PbCu<sub>2</sub>O<sub>2</sub> [C2/c, No. 15], temperature: 300, mass of: Pb, mass: 64.0
functional: Boltzmann equation in the hybrid HSE06, with Pb's mass set to 64
proportion of lattice thermal conductivity due to interband phonon tunnelling at room temperature (Boltzmann transport, HSE06, modified mass for one element): 5.36 %
four-phonon scattering fraction for heat-carrying phonons at room temperature (BTE, HSE06, one element's mass changed): 14.5 %
MFP above which phonons carry half of the heat at room temperature (HSE06 Boltzmann transport, mass of one element altered): 23.8 nm
κ<sub>L</sub> along a at room temperature (HSE06 BTE, one element's mass changed): 3.36 W m-1 K-1
BTE-calculated LTC along the b axis at room temperature using the HSE06 hybrid functional with one element assigned a different mass: 4.04 W m-1 K-1
lattice thermal conductivity along the c axis at room temperature (BTE, HSE06) with the atomic mass of one element altered: 3.64 W m-1 K-1

ZnAl<sub>2</sub>GeN<sub>4</sub> [Pmn2<sub>1</sub>, No. 31], temperature: 300, mass of: Al, mass: 69.7
functional: Boltzmann equation in the hybrid HSE06, with Al's mass set to 69.7
proportion of lattice thermal conductivity due to interband phonon tunnelling at room temperature (Boltzmann transport, HSE06, modified mass for one element): 0.23 %
four-phonon scattering fraction for heat-carrying phonons at room temperature (BTE, HSE06, one element's mass changed): 3.1 %
MFP above which phonons carry half of the heat at room temperature (HSE06 Boltzmann transport, mass of one element altered): 516.3 nm
κ<sub>L</sub> along a at room temperature (HSE06 BTE, one element's mass changed): 91.65 W m-1 K-1
BTE-calculated LTC along the b axis at room temperature using the HSE06 hybrid functional with one element assigned a different mass: 92.23 W m-1 K-1
lattice thermal conductivity along the c axis at room temperature (BTE, HSE06) with the atomic mass of one element altered: 100.36 W m-1 K-1

3R-CuInO<sub>2</sub>, temperature: 300, mass of: O, mass: 64.0
functional: Boltzmann equation in the hybrid HSE06, with O's mass set to 64
proportion of lattice thermal conductivity due to interband phonon tunnelling at room temperature (Boltzmann transport, HSE06, modified mass for one element): 1.00 %
four-phonon scattering fraction for heat-carrying phonons at room temperature (BTE, HSE06, one element's mass changed): 7.0 %
MFP above which phonons carry half of the heat at room temperature (HSE06 Boltzmann transport, mass of one element altered): 46.7 nm
κ<sub>L</sub> along a at room temperature (HSE06 BTE, one element's mass changed): 14.20 W m-1 K-1
BTE-calculated LTC along the b axis at room temperature using the HSE06 hybrid functional with one element assigned a different mass: 14.20 W m-1 K-1
lattice thermal conductivity along the c axis at room temperature (BTE, HSE06) with the atomic mass of one element altered: 22.12 W m-1 K-1